First-principles data

Q: What does r2SCAN give for YPSe [No. 62]?
A: The E above hull is 30 meV atom⁻¹, the atomization energy per atom is 4.97 eV per atom and the mass density is 5.19 g/cm3.

Task: estimate the r2SCAN result for tin-119 Mössbauer spectra of Sn4Pd4Y3 [No. 71].
Answer: average Mössbauer isomer shift (IS) referenced to CaSnO3 or SnO2 1.70 mm/s

Q: What does r2SCAN give for δ-ULu6O12?
A: The electric field gradient (EFG) V_zz at lutetium nuclei is -24.4 ×10²¹ V/m², the electric field gradient asymmetry η at the lutetium nucleus is 0.37, the magnitude of the Lu quadrupole coupling constant is 2057 MHz, the highest-frequency Lu NQR line is 435 MHz, the electric field gradient (EFG) V_zz at uranium nuclei is 57.3 ×10²¹ V/m² and the electric field gradient asymmetry η at the uranium nucleus is 0.00.

Q: What does r2SCAN+U shifted to the HSE06 gap give for RhNiRb2F6 [No. 139]?
A: The ordinary index n_o at 589 nm (E ⊥ c) is 1.69 and the refractive index at 589 nm for light polarized along c is 1.64.